When 3R-WS2 (R3m, No. 160) is calculated with the RPA on two polymorphs (on r²SCAN's orbitals), the energy above the other structure by the RPA is 10 meV per atom.

When CaSc2O4 (Fd-3m, No. 227) is calculated with the RPA on two polymorphs (on r²SCAN's orbitals), the energy above the other structure by the RPA is 31 meV per atom.

When Au (Pm-3n, No. 223) is calculated with the RPA on two polymorphs (on r²SCAN's orbitals), the energy above the other structure by the RPA is 118 meV per atom.

We ran the RPA on two polymorphs (on r²SCAN's orbitals) on LaAl3 (P63/mmc, No. 194) and found that its energy above the other structure by the RPA is 68 meV per atom.

When NiGa (Cmcm, No. 63) is calculated with the RPA on two polymorphs (on r²SCAN's orbitals), the energy above the other structure by the RPA is 125 meV per atom.

When VO2(IO3) (Pc) is calculated with the RPA on two polymorphs (on r²SCAN's orbitals), the energy above the other structure by the RPA is 7 meV per atom.